Calculated properties

* Rh (Fm-3m), interstitial F at the intrinsic stacking fault on (111): r²SCAN Bader charge of F (on the lowest site in the fault) -0.66 e, distance from F to its nearest atom (on the lowest site in the fault) 1.992 Å, Bader charge of F (far from the fault) -0.65 e, distance from F to its nearest atom (far from the fault) 1.992 Å, relaxation volume (far from the fault) 14.8 Å³
* N_O in amorphous In-Ga-Zn-O (In:Ga:Zn = 3:1:1), O site, originally CN = 3 with r(O–In) = 2.06, 2.06, 2.17 Å: HISS (remark: a learned potential made the glass; not checked against measurements, and a related check on crystals missed; a single hole may be bound too weakly; one site in one model) transition level below conduction band (+1/0) 1.15 eV, transition level below conduction band (0/-1) 0.73 eV, transition level above valence band (+1/0) 1.97 eV, transition level above valence band (0/-1) 2.39 eV
* fluorinated anatase TiO$_2$(101), with 10.3 F per nm², reaction Ti(acac)2* + F* + Sn(acac)2(g) → Ti(acac)3* + SnF(acac)(g) at a top Ti atom (originally bonded to 4 O and 2 F), cell area 1.16 nm²: rev-vdW-DF2//r2SCAN+rVV10 (remark: not checked against measurements; a state may be metastable; crowded by its periodic images) reaction energy of the ligand's uptake 0.53 eV
* Ta(CH$_3$)Cl$_4$(a) → TaCl$_4$(a) + CH$_3$(a) at the Al-terminated Al$_3$Ta(110) surface: RPBE//rev-vdW-DF2 activation barrier from the adsorbed reactant 0.63 eV
* Br-covered Si(111), reaction H2(g) + Br* → H* + HBr(g) (exchange with a surface group; the two bonds swap partners) at a surface Si atom, 1.15 nm² cell: r2SCAN+rVV10 (remark: not checked against measurements) reaction energy (from the separated reactants to the separated products) 0.73 eV, reaction energy (from the separated reactants to the adsorbed products, before desorption) 0.50 eV, desorption energy of the gaseous product 0.23 eV
* tetragonal HfO$_2$, silicon substitutional on oxygen (SiO): DD-RSH-CAM (remark: this charge state isn't settled) distance from the Si atom to its nearest neighbour, O (charge +6) 1.70 Å, displacement of the Si atom from the lattice site (charge +6) 2.51 Å, distance from the Si atom to its nearest neighbour, Hf (charge -2) 2.44 Å, displacement of the Si atom from the lattice site (charge -2) 0.61 Å
* the gas-phase reaction vtms → Si(CH3)3 + CH2CH, vtms: vinyltrimethylsilane, SiC5H12: rev-vdW-DF2//PBE0-D3(BJ) (remark: not checked against measurements) reaction enthalpy at 298 K 395.8 kJ/mol
* gas-phase electron–SO$_2$F$_2$ collision process yielding the SOF$_2$⁺ fragment ion, a neutral O atom and 2 free electrons: ωB97M-V//ωB97X-D3(BJ) (remark: not checked against measurements) thermochemical threshold energy at 0 K 16.26 eV
* pristine ruthenium (0001) substrate, C atom (in C14H16Ru; bonded to 3 H and C; one of 2 alike) of reacted Ru(EtCp)2 (split into C14H16Ru (on Ru) and 2 × H (on Ru)), surface coverage 0.99 nm⁻²: r2SCAN on r2SCAN+rVV10 geometries (remark: other products may be lower; the hole is probably overscreened in this small cell; a charge-transfer final state, so the main line may lie higher) Bader charge of C (with the core hole, counting its charge) -1.08 e, adsorbate's gain of Bader electrons with the core hole (which overstates the charge transfer) 0.56
* Si(001) with an overlayer of SiO$_2$ (model 2), Si atom (bonded to 1 H at 1.71 Å and 4 Si at 2.33 to 2.51 Å; bonded to the added H; 8.1 Å into the Si from the interface) at interstitial H (charge -1; 9.1 Å into the Si from the interface) in a stack: r2SCAN ΔSCF on HSE06 geometries (remark: atoms' shifts narrowly missed their lab check; one small model of the interface; the frozen core made Si's shifts 12% too large in test molecules) core-level Si 2p binding-energy shift (relative to the mean line inside the Si without the defect) -0.47 eV
* amorphous In-Ga-Zn oxide (In:Ga:Zn = 2:1:2), O atom (bonded to 2 In and 2 Zn; 2.99 Å from the defect) at an O vacancy holding one H (charge +1; as H on metal; the missing O was bonded to 1 In, 1 Ga and 1 Zn; nearest metals Ga at 1.8 Å, Zn at 1.9 Å, In at 2.2 Å, In at 3.5 Å and Ga at 3.5 Å): r²SCAN (remark: such values missed their lab check; a learned potential made the glass) quadrupole coupling C_Q of ¹⁷O 3.57 MHz, field-gradient asymmetry η 0.20
* amorphous Ga2O3, O atom (bonded to 3 Ga; 2.15 Å from the defect) at an O vacancy (charge 0; the missing O was bonded to 3 Ga; nearest metals Ga at 1.3 Å, Ga at 1.7 Å, Ga at 2.4 Å, Ga at 3.3 Å and Ga at 3.7 Å): r²SCAN (remark: such values missed their lab check; a learned potential made the glass) quadrupole coupling C_Q of ¹⁷O 6.17 MHz, field-gradient asymmetry η 0.37